Crystal; Space group; System; Method; Result
Sn₂Pb₃Si₃; Cmm2, No. 35; -0.5% biaxial strain in the (001) plane; r2SCAN+rVV10; D(E) averaged from about 0.2 eV below to about 0.2 eV above E_F 0.129 states/eV per atom
CaLaNi₂As₂; P-3m1, No. 164; -; r2SCAN+rVV10; D(E) averaged from about 0.2 eV below to about 0.2 eV above E_F 0.385 states/eV per atom
orthorhombic Ag₃Sn; -; +1.5% uniaxial strain along [010], other dimensions held; r2SCAN+SOC; "D(E) averaged from about 0.2 eV below to about 0.2 eV above E_F 0.254 states/eV per atom; E_strain 1.636 meV atom⁻¹; uniaxial stress σ (positive in tension) 1.681 GPa"
HfAg₂; P4/nmm, No. 129; at 7.5 GPa; r2SCAN; D(E) averaged from about 0.2 eV below to about 0.2 eV above E_F 0.328 states/eV per atom
RuPtO₄; Cmmm, No. 65; -1.2% biaxial strain in the (001) plane; MS1; "D(E) averaged from about 0.2 eV below to about 0.2 eV above E_F 0.562 states/eV per atom; E_strain 4.728 meV atom⁻¹; mean in-plane stress (negative in compression) -5.372 GPa"
Sc₂ZrAl₆; P6/mmm, No. 191; -; LDA; D(E) averaged from about 0.2 eV below to about 0.2 eV above E_F 0.349 states/eV per atom
TaSnSSe₃; P3m1, No. 156; +1.5% shear strain between [11-20] and [1-100]; BEEF-vdW; "D(E) averaged from about 0.2 eV below to about 0.2 eV above E_F 0.421 states/eV per atom; E_strain 0.736 meV atom⁻¹; shear stress σ_s 0.592 GPa"
BaMgAu₂In₂; P-3m1, No. 164; -; PBEsol; "D(E) averaged from about 0.2 eV below to about 0.2 eV above E_F 0.475 states/eV per atom; G_Hill 20.79 GPa; Hill-averaged Young's modulus 55.64 GPa; C11 109.2 GPa; C12 69.78 GPa; C13 27.79 GPa"
VWRhAu; Pmmm, No. 47; -; LDA; "D(E) averaged from about 0.2 eV below to about 0.2 eV above E_F 0.808 states/eV per atom; Fermi-surface average of v_F 3.719 10⁵ m/s"
NiW₃B₄; Cm, No. 8; -; r2SCAN+rVV10; D(E) averaged from about 0.2 eV below to about 0.2 eV above E_F 0.342 states/eV per atom
Ir₂Si₃; P-3m1, No. 164; on the lattice of Co2Si3; HSE06; D(E) averaged from about 0.2 eV below to about 0.2 eV above E_F 0.138 states/eV per atom
ScAu₂Cd; Fm-3m, No. 225; -; rev-vdW-DF2; "D(E) averaged from about 0.2 eV below to about 0.2 eV above E_F 0.530 states/eV per atom; Fermi-surface average of v_F 6.837 10⁵ m/s"
HfMoGe4; C2/m; on the lattice of NbMoGe4; HSE06; D(E) averaged from about 0.2 eV below to about 0.2 eV above E_F 0.250 states/eV per atom
PdPt; C2/m, No. 12; -; vdW-DF-C09; "D(E) averaged from about 0.2 eV below to about 0.2 eV above E_F 1.889 states/eV per atom; Fermi-surface average of v_F 2.949 10⁵ m/s"
AlHfZn₄; P6/mmm, No. 191; -; LDA; D(E) averaged from about 0.2 eV below to about 0.2 eV above E_F 0.256 states/eV per atom
IrPtAl2; Fm-3m; -; HISS; "D(E) averaged from about 0.2 eV below to about 0.2 eV above E_F 0.491 states/eV per atom; Fermi-surface average of v_F 5.983 10⁵ m/s"